DFT results

the aqueous cleavage of the Si-H bond of Si(GeH3)3-H (a cluster model of SiGe) by water (helped by H3PO4) (3 further explicit waters, etchant at 1 mol/L, direct path with no adduct) was studied in ωB97M-V/SMD//B3LYP-D4 (remark: this method missed its lab check; the change with temperature is unreliable), where its overall free-energy barrier ΔG‡ (80 °C, largest climb from the reactants or any earlier minimum) equals 159.1 kJ mol⁻¹, its log10 of the Eyring rate constant per bond (s⁻¹) at 80 °C and 1 M etchant equals -10.7, its overall free-energy barrier ΔG‡ (160 °C, largest climb from the reactants or any earlier minimum) equals 175.8 kJ mol⁻¹ and its log10 of the Eyring rate constant per bond (s⁻¹) at 160 °C and 1 M etchant equals -8.2.

Within hybrid DFT (HSE06), a Si vacancy near the SiO₂ interface on both polar faces of 4H-SiC (model 3) (0.6 Å into 4H-SiC from interface 1, the Si face (0001) against SiO₂, site bonded to 3 C + 1 O) (remark: one site in one model; includes a wider rearrangement of the stack; this method missed its lab check) is found to have a vertical -2-to--3 level measured from the valence band maximum of 4H-SiC of 3.40 eV, an E_rel (q: -2 → -3, after the vertical transition) of 0.42 eV, a vertical -3-to--2 level measured from the valence band maximum of 4H-SiC of 2.55 eV, an E_rel (q: -3 → -2, after the vertical transition) of 0.43 eV and a mass-weighted structural difference between the equilibrium geometries in charge states -2 and -3 of 1.1 amu^½ Å.

Within DFT (PBEsol), the band of the antisymmetric C-H stretch of CH3 bonded to N (the lower in wavenumber of 2 such; 2 modes per cell) at the reacting site after the step SiMe2(NMe2)2 → SiMe2(NMe2)* + NMe2* on clean α-Al₂O₃(0001) surface (simulation cell of 1.4 nm²) (remark: such values missed their lab check in r2SCAN+rVV10; other bonds also changed, which the equation doesn't show; the product may have lower forms) is found to have an intensity-weighted mean harmonic frequency of 3010 cm⁻¹.

The Zn–F complex (Zn(Ga)–F(N)) in gallium mononitride (GaN) (charge 0, spin 1/2, about C1 symmetry, nucleus: F with 2 Ga at 1.98 to 1.99 Å and 1 Zn at 2.20 Å, part of the defect, 2.64 Å from the atom with the most spin) was studied in DD-PBE0 on HSE06 geometries (remark: this charge is never the stable one), where its ¹⁹F isotropic hyperfine interaction A_iso equals 1325 MHz, its axial component b of the fluorine-19 hyperfine interaction (A∥ = a_iso + 2b) equals 88.1 MHz and its N↑ − N↓ in the atom's Voronoi cell equals 0.126 electrons.

Within ωB97M-V/C-PCM//B3LYP-D4, the aqueous cleavage of the Si-N bond of SiCl(OH)2-NHSiH3 (a cluster model of nitride with leftover Cl) by HF with HCl (microsolvated by 3 additional H2O, c(preassociated etchant) = 1 mol/L, associative path) (remark: this method missed its lab check; the change with temperature is unreliable; ωB97M-V's Si-N barriers are far below those from measured etch rates) is found to have a log10(k_Eyring/s⁻¹) per bond at 80 °C with 1 mol/L pre-associated etchant of 5.4.

isolated Au(ads) on biaxially strained Mo(110) (ε = −1.5%, compressive) was studied in DFT (PBEsol) (remark: the same calculation in r2SCAN+rVV10 missed its lab check on metal adatoms), where its energy change on adsorbing an isolated atom on the surface (negative if bound) equals -4.062 eV.

Within ωB97M-V/SMD//B3LYP-D4, Si-Si oxidation by H₂SO₅(aq) at SiHF-Si (edge of H-passivated Si10 cage, Si(100) cluster model) (3 more explicit waters, c(etchant) = 1 mol/L, etchant preassembled, oxidation in multiple steps) (remark: this method missed its lab check) is found to have a gas-phase electronic contribution to the activation free energy at 25 °C of 163.4 kJ mol⁻¹, a continuum solvation correction ΔΔG_solv to the free-energy barrier at 25 °C of -130.7 kJ mol⁻¹, a zero-point component ΔE_ZPE of the Gibbs activation energy at 25 °C of 1.3 kJ mol⁻¹, a thermal enthalpy correction to ΔG‡ (excluding ZPE) at 25 °C of 0.4 kJ mol⁻¹ and a -TΔS term in the Gibbs free energy barrier at 25 °C of 56.9 kJ mol⁻¹.

One Ar atom in amorphous phase of Na₂Si₂O₅ (lowest-energy interstitial site of one cell, centre 2.35 Å from the nearest pristine host atom, shortest contact with the host Ar···Na 2.73 Å) was studied in r2SCAN on r2SCAN+rVV10 geometries (remark: not checked against measurements; a learned potential made the glass), where its dissolution energy (referenced to the free gas, negative if favorable) equals 0.51 eV.